First-principles data

Formula	Space group	System	Functional	Computed E_gap [eV]
Cd4HgS4Te	Cm	-	r²SCAN0	1.85
In₂Ge₂S₇	Fd-3m, no. 227	at a pressure of 2 GPa	HSE06 hybrid DFT	0.00
Nb₂V₂C₃N	R-3m, no. 166	-	HSE06 hybrid DFT	0.00
La₂O₂Cl₅	Cmmm, no. 65	-	LDA+U	0.00